Formula	Symmetry	System	Functional	Result
Ti2AlC MAX phase	P63/mmc	Se substituting for C, 1 in 8	DFT (PBEsol)	density of states within about 0.4 eV of the Fermi level 0.443 states/eV per atom
6R-tantalum disulfide	-	vanadium-for-tantalum substitution (site 2 of 2), substituted fraction x = 1/8	rVV10	density of states within about 0.4 eV of the Fermi level 0.467 states/eV per atom; spin polarisation near the Fermi level -5.97 %; net spin moment of the cell 1.883 μB; largest spin moment on one atom 1.195 μB
β-W-type Nb₃In	-	point defect Li_In, substituted fraction x = 1/8	r²SCAN+rVV10	density of states within about 0.4 eV of the Fermi level 1.230 states/eV per atom
Mo₃S₃Br	R3̄, rhombohedral	-	DFT-LDA	density of states within about 0.4 eV of the Fermi level 0.580 states/eV per atom
TaZn₂Al₅	C2/m, monoclinic	-	vdW-DF-cx	density of states within about 0.4 eV of the Fermi level 0.368 states/eV per atom
GdSnO	P4/nmm, tetragonal	point defect Cl_O, substituted fraction x = 1/8	DFT (PBEsol)	density of states within about 0.4 eV of the Fermi level 0.420 states/eV per atom; spin polarisation near the Fermi level -35.85 %; largest spin moment on one atom 6.830 μB
MnGa₆	Cmcm, orthorhombic	point defect Cd_Ga (site 2 of 3), substituted fraction x = 1/24	HSE06 hybrid DFT	density of states within about 0.4 eV of the Fermi level 0.218 states/eV per atom
Rh3Ni3Cu2Al8	P4/mmm	neutral Rh-on-Al antisite (14-fold site), 32-atom cell	r2SCAN meta-GGA	density of states within about 0.4 eV of the Fermi level 0.415 states/eV per atom
Ag₂SnSb	P2₁/m, monoclinic	neutral point defect Sn_Ag (site 1 of 2), 32-atom simulation cell	HSE06 hybrid DFT	density of states within about 0.4 eV of the Fermi level 0.337 states/eV per atom
Co6Al5Ge	Cmmm	-	DFT (PBEsol)	density of states within about 0.4 eV of the Fermi level 0.550 states/eV per atom; spin polarisation near the Fermi level 18.52 %; shear modulus (Hill average) 82.51 GPa; Young's modulus (Hill average) 216.8 GPa; largest spin moment on one atom 0.267 μB; Poisson's ratio (Hill average) 0.314
Fe₇Co	I4/mmm, tetragonal	neutral point defect V_Co, 32-atom simulation cell	r²SCAN+rVV10	density of states within about 0.4 eV of the Fermi level 0.660 states/eV per atom; spin polarisation near the Fermi level -57.60 %; net spin moment of the cell 80.09 μB; largest spin moment on one atom 2.888 μB
Sn3CuO4	-	sheet	HISS	density of states within about 0.4 eV of the Fermi level 0.082 states/eV per atom
NbMoSi₂C₄	P3m1, trigonal	point defect P_Si (site 1 of 2), substituted fraction x = 1/8	DFT-LDA	density of states within about 0.4 eV of the Fermi level 0.466 states/eV per atom
IrNi14Ga	Amm2	neutral Ni vacancy (site 6 of 7), 48-atom cell	r2SCAN meta-GGA	density of states within about 0.4 eV of the Fermi level 1.091 states/eV per atom; spin polarisation near the Fermi level -64.26 %; net spin moment of the cell 29.23 μB; largest spin moment on one atom 0.801 μB
TaMo₃S₇Te	P3m1, trigonal	neutral point defect Moᵢ, 36-atom simulation cell	GAM	density of states within about 0.4 eV of the Fermi level 0.280 states/eV per atom
CaPd₆As₄	P6̄m2, hexagonal	point defect Si_As (9-fold site), substituted fraction x = 1/12	vdW-DF3-opt2	density of states within about 0.4 eV of the Fermi level 0.536 states/eV per atom
palladium silicide (Pd₂Si)	P31m, trigonal	point defect Co_Pd (4-fold site), substituted fraction x = 1/18	r²SCAN+rVV10	density of states within about 0.4 eV of the Fermi level 0.282 states/eV per atom
NbW₂B₆	R3̄m, rhombohedral	-	DFT (PBEsol)	density of states within about 0.4 eV of the Fermi level 0.349 states/eV per atom; energy of mixing from NbB2 and WB2 in the P6/mmm structure -19.54 meV/atom
Pd3Ag5	Cmmm	-	HSE12s	density of states within about 0.4 eV of the Fermi level 0.225 states/eV per atom
Hf₃ZrN	Pm3̄m, cubic	-	mBEEF	density of states within about 0.4 eV of the Fermi level 0.819 states/eV per atom
Ir₃PtAl₄	Pmmm, orthorhombic	-	r²SCAN+SOC	density of states within about 0.4 eV of the Fermi level 0.237 states/eV per atom
ZrRhZnIn	F-43m	-	HSE06 hybrid DFT	density of states within about 0.4 eV of the Fermi level 0.327 states/eV per atom
WC-type molybdenum monocarbide	-	point defect Ni_Mo, substituted fraction x = 1/18	r2SCAN meta-GGA	density of states within about 0.4 eV of the Fermi level 0.289 states/eV per atom
Y₂Zn₂In	P4/mbm, tetragonal	neutral point defect Zn_In, 30-atom simulation cell	HSE06 hybrid DFT	density of states within about 0.4 eV of the Fermi level 0.558 states/eV per atom